HSE06 + spin-orbit coupling gives electrons in Cu2CdO4 [I41/a] a Seebeck coefficient S at T = 300 K and doping concentration 1e+18 cm⁻³ of -574 μV/K, a Seebeck coefficient S at T = 300 K and doping concentration 1e+19 cm⁻³ of -376 μV/K, a Seebeck coefficient S at T = 300 K and doping concentration 1e+20 cm⁻³ of -184 μV/K and a Seebeck coefficient S at T = 300 K and doping concentration 1e+21 cm⁻³ of -50 μV/K. r²SCAN predicts that Li2NbO3 [C2/m] has a specific isochoric heat capacity cv at T = 298 K of 0.739 J g⁻¹ K⁻¹. r2SCAN + spin-orbit coupling predicts that holes in Cd4ZnSe5 [R3m] (remark: The undoped crystal's own electrons and holes change the coefficient by 10 μV/K or more up to 10¹⁸ per cm³ at 900 K, and the second set's often at heavier doping and lower temperature too. Those values hang on the gap, and on giving electrons and holes the same relaxation time. r2SCAN usually makes a gap too narrow. HSE06 gives these bands a gap of 1.45 eV) has a Seebeck coefficient S at T = 600 K and doping concentration 1e+18 cm⁻³ of 584 μV/K, a Seebeck coefficient S at T = 600 K and doping concentration 1e+19 cm⁻³ of 388 μV/K, a Seebeck coefficient S at T = 600 K and doping concentration 1e+20 cm⁻³ of 211 μV/K and a Seebeck coefficient S at T = 600 K and doping concentration 1e+21 cm⁻³ of 91 μV/K. r²SCAN predicts that CdP2 [I4122] (at 300 K) has an ω at 50% κph accumulation (100 nm grains) of 57 cm-1 and an ω at 90% κph accumulation (100 nm grains) of 142 cm-1. r²SCAN predicts that Ca3P4 [Fdd2] has a specific isochoric heat capacity cv at T = 298 K of 0.648 J g⁻¹ K⁻¹. r²SCAN predicts that BiAlO3 [Pcca] (at 300 K) has a median heat-carrier speed in the most thermally conductive direction of 2.0 km s⁻¹ and a median lifetime of the phonons responsible for heat conduction along the easiest heat-flow direction of 8.6 ps. r²SCAN predicts that ScNiGa2 [Cmcm] has a thermal pressure coefficient along the a axis at 300 K of 4.8 MPa/K, a thermal pressure coefficient along the b axis at 300 K of 4.0 MPa/K and a temperature derivative of thermal pressure in the c direction at 300 K of 4.3 MPa/K. r²SCAN gives MgGaF5 [P212121] (at 300 K) a cubic force at classical thermal amplitudes (% of harmonic) of 18, a four-phonon share of heat-carrying phonon scattering in per cent of 7 and a Wigner coherence term as a percentage of total κL of 15. r2SCAN+U gives Sr3MnTi2O9 [P-3m1] an rms thermal displacement of O atoms parallel to c at 298 K of 0.084 Å and a 298 K rms displacement ⟨u_⊥c²⟩^(1/2) of oxygen atoms of 0.084 Å. r²SCAN predicts that BaCaTa2O7 [Immm] has a frequency of the strongest IR mode of 172 cm-1, a highest infrared intensity among the vibrational modes of 2050 km/mol, an IR intensity summed over all modes of 15360 km/mol and a highest LO frequency of the IR-active modes of 865 cm-1. r2SCAN+U gives MgAl2VO6 [P1] a Mg rms displacement from equilibrium along a, ⟨u_a²⟩^(1/2), at 298 K of 0.064 Å, a square root of the b-axis mean-square displacement of Mg at 298 K of 0.065 Å, an rms thermal displacement of Mg atoms parallel to c at 298 K of 0.070 Å, an Al rms displacement from equilibrium along a, ⟨u_a²⟩^(1/2), at 298 K of 0.058 Å, a square root of the b-axis mean-square displacement of Al at 298 K of 0.060 Å and an rms thermal displacement of Al atoms parallel to c at 298 K of 0.060 Å. r2SCAN+U predicts that Rb2NaVF6 [R-3m] has an averaged Rb self-IFC of 42 N/m, an averaged Na self-IFC of 66 N/m, an averaged V self-IFC of 417 N/m and an averaged F self-IFC of 93 N/m. r²SCAN gives AuCr2Se4 [Fd-3m] (remark: without LO-TO splitting) an ω_max(Γ) of 269 cm-1. HSE predicts that the Ti 2p3/2 core level of Ba4ZrTi3O12 [I4mm] has a binding energy below the valence band edge of 455.54 eV. HSE06 + spin-orbit coupling predicts that Hg2CdTeSe2 [Cmc21] has an undoped electrical conductivity over relaxation time at 300 K of 0.0040 ×10¹⁸ per Ω m s, an undoped electrical conductivity over relaxation time at 600 K of 0.17 ×10¹⁸ per Ω m s and an undoped electrical conductivity over relaxation time at 900 K of 0.70 ×10¹⁸ per Ω m s. r²SCAN gives CuMnCrS4 [Imma] (at 300 K) a frequency at which the normalised accumulated lattice thermal conductivity reaches 50% of 50 cm-1 and a frequency at which the normalised accumulated lattice thermal conductivity reaches 90% of 116 cm-1.